When a neutral Br monovacancy (V(Br)) in CsSrBr₃ [R-3, #148] (30-atom host supercell) is calculated with TASK, the net μ_spin per cell is 1.004 μ_B and the maximum local spin moment is 0.043 μ_B.
We ran r2SCAN meta-GGA on a Mg-for-Li substitution (Mg(Li)) in LiNb₃O₈ [Cm, #8] (1/4 substitution) (remark: doubtful) and found that its net μ_spin per cell is 0.500 μ_B and its maximum local spin moment is 0.142 μ_B.
We ran r2SCAN meta-GGA on a Pd-for-Cu substitution (Pd(Cu)) in chalcopyrite CuBS₂ (1/8 substitution) and found that its net μ_spin per cell is 0.998 μ_B and its maximum local spin moment is 0.455 μ_B.
When C substituting for P (site 2 of 2) in InGa2PAs2 [P3m1] (1 in 8) is calculated with r2SCAN meta-GGA (remark: doubtful: the moment doesn't fit the electron count, so bands are partly filled on this k-mesh), the net μ_spin per cell is 0.547 μ_B and the maximum local spin moment is 0.031 μ_B.
We ran mTASK on a neutral Cs vacancy in Cs2KIrH6 [Fm-3m] (40-atom cell) and found that its net μ_spin per cell is 1 μ_B and its maximum local spin moment is 0.253 μ_B.
When a Cu-for-Mo substitution (Cu(Mo)) in 2H-MoTe₂ [P6₃/mmc, #194] (1/8 substitution) is calculated with BEEF-vdW (remark: doubtful), the net μ_spin per cell is 1 μ_B and the maximum local spin moment is 0.193 μ_B.
We ran GGA-PBEsol on a neutral Zn monovacancy (V(Zn)) (site 3 of 3) in Mg₄CdZn₃O₈ [Pm, #6] (32-atom host supercell) and found that its net μ_spin per cell is 2 μ_B and its maximum local spin moment is 0.418 μ_B.
We ran SOGGA on a neutral Mg-on-Ti antisite (Mg(Ti)) in SrMg₂Ti₂O₇ [Imm2, #44] (24-atom host supercell) (remark: doubtful: the moment doesn't fit the electron count, so bands are partly filled on this k-mesh) and found that its net μ_spin per cell is 1.873 μ_B and its maximum local spin moment is 0.468 μ_B.
When Pd substituting for Si in Bi4Si3O12 [I-43d] (1 in 6) is calculated with mTASK, the net μ_spin per cell is 1.996 μ_B and the maximum local spin moment is 0.821 μ_B.
When a Ge-for-Al substitution (Ge(Al)) (next to 3 P and 1 Sb) in Ga₂Al₂P₃Sb [P3m1, #156] (12.5% Ge doping) is calculated with DFT-LDA (remark: doubtful: the moment doesn't fit the electron count, so bands are partly filled on this k-mesh), the net μ_spin per cell is 0.510 μ_B and the maximum local spin moment is 0.078 μ_B.
We ran r2SCAN meta-GGA on a neutral P monovacancy (V(P)) (site 2 of 2) in Ga₂Al₃P₂Sb₃ [R3m, #160] (40-atom host supercell) (remark: doubtful: the moment doesn't fit the electron count, so bands are partly filled on this k-mesh) and found that its net μ_spin per cell is 0.681 μ_B and its maximum local spin moment is 0.093 μ_B.
When a Sr-for-Rb substitution (Sr(Rb)) in RbEuAsS₃ [P2₁/c, #14] (1/4 substitution) is calculated with GGA-PBEsol, the net μ_spin per cell is 27 μ_B and the maximum local spin moment is 6.726 μ_B.
When Se substituting for Ag in Ag2ZnSnS4 [I-42m] (1 in 10) is calculated with r2SCAN+D3(BJ) (remark: doubtful: the moment doesn't fit the electron count, so bands are partly filled on this k-mesh), the net μ_spin per cell is 0.750 μ_B and the maximum local spin moment is 0.136 μ_B.
We ran DD-RSH-CAM on a P-for-S substitution (P(S)) in InGaSSe [C2/m, #12] (1/6 substitution) (remark: doubtful) and found that its net μ_spin per cell is 0.500 μ_B and its maximum local spin moment is 0.164 μ_B.
When a Mn-for-Fe substitution (Mn(Fe)) (4-fold site) in UFe₂P₂ [P4/nmm, #129] (25% Mn doping) is calculated with r2SCAN+SOC (remark: doubtful), the net μ_spin per cell is 0.174 μ_B, the maximum local spin moment is 0.670 μ_B and the max. abs. orbital moment on a single atom is 0.437 μ_B.
We ran r2SCAN+D3(BJ) on Br substituting for Te in Ca2TeCl2 [P-3m1] (1 in 6) (remark: doubtful) and found that its net μ_spin per cell is 1 μ_B.
When a neutral Cd monovacancy (V(Cd)) (site 2 of 3) in Cd₃Zn₄O₇ [R3m, #160] (42-atom host supercell) is calculated with r2SCAN meta-GGA (remark: doubtful), the net μ_spin per cell is 1.992 μ_B.
When a neutral Ca interstitial (Caᵢ) in CaRuO₄ [I4₁, #80] (24-atom host supercell) is calculated with AM05, the net μ_spin per cell is 0.058 μ_B and the maximum local spin moment is 0.221 μ_B.
When the neutral Cu interstitial (Cuᵢ) in RuAgBi₂O₆ [R3, #146] (30-atom host supercell) is calculated with mTASK, the net μ_spin per cell is 8 μ_B and the maximum local spin moment is 1.989 μ_B.
When a neutral O monovacancy (V(O)) in Ca₂LaFeO₆ [R-3, #148] (40-atom host supercell) is calculated with r2SCAN meta-GGA (remark: not the ground state; doubtful), the net μ_spin per cell is 12 μ_B.
When a Fe-for-Ga substitution (Fe(Ga)) in chalcopyrite CuGaSe₂ (1/8 substitution) is calculated with PBEsol+SOC (remark: doubtful: the moment doesn't fit the electron count, so bands are partly filled on this k-mesh), the net μ_spin per cell is 4.502 μ_B, the maximum local spin moment is 3.285 μ_B and the max. abs. orbital moment on a single atom is 0.099 μ_B.
We ran GAM on Cu substituting for Ge in ilmenite-type ZnGeO3 [R-3] (1 in 8) and found that its net μ_spin per cell is 0.999 μ_B and its maximum local spin moment is 0.373 μ_B.
When an Au-for-Si substitution (Au(Si)) (site 2 of 2) in α-Si₃N₄ (1/12 substitution) is calculated with r2SCAN+D3(BJ)-ATM, the net μ_spin per cell is 1 μ_B and the maximum local spin moment is 0.441 μ_B.
We ran optB88-vdW on a Hg-for-Na substitution (Hg(Na)) in NaAg₃HfS₄ [P-43m, #215] (1/4 substitution) and found that its net μ_spin per cell is 0.998 μ_B and its maximum local spin moment is 0.308 μ_B.